AgMg₆GaSe₈ (P4̄2m) / DFT-r2SCAN / total magnetic moment per atom: 0.00 μ_B/atom
Pt₃Hg₂Se (I4/mmm) / DFT-r2SCAN / total magnetic moment per atom: 0.00 μ_B/atom
CrNb5AsTe7 (Pm) / DFT-r2SCAN (remark: the magnetic order is undecided) / total magnetic moment per atom: 0.00 μ_B/atom
CsTh₂P₃ (P3̄m1) / r2SCAN+rVV10 / total magnetic moment per atom: 0.00 μ_B/atom
NiPdSi (Pnma) / DFT-r2SCAN / total magnetic moment per atom: 0.00 μ_B/atom
Pb₃CuSiSe₄Br₃ (P6₃) / DFT-r2SCAN / total magnetic moment per atom: 0.00 μ_B/atom
EuMg₂Au₄ (I4/mmm) / DFT-r2SCAN / total magnetic moment per atom: 1.01 μ_B/atom
LaSbI₆ (P1) / DFT-r2SCAN / total magnetic moment per atom: 0.00 μ_B/atom
BaCaNI (R3m) / DFT-r2SCAN / total magnetic moment per atom: 0.00 μ_B/atom
Sr₂CaAlO₄F (P4/mbm) / HSEsol / total magnetic moment per atom: 0.00 μ_B/atom
Li₂HfCl₆ (R3̄) / r2SCAN+D4 / total magnetic moment per atom: 0.00 μ_B/atom
Si₂₅C₂₃ (P3m1) / DFT-r2SCAN / total magnetic moment per atom: 0.00 μ_B/atom
SrZnPF (P4/nmm) / DFT-r2SCAN / total magnetic moment per atom: 0.00 μ_B/atom
W₂TeI₂ (Cmcm) / optB86b-vdW / total magnetic moment per atom: 0.00 μ_B/atom
Y2OsI2 (R-3m) / r2SCAN+rVV10 / total magnetic moment per atom: 0.00 μ_B/atom
MnRu₁₅ZnGe₁₅ (R3) / r2SCANh / total magnetic moment per atom: 0.10 μ_B/atom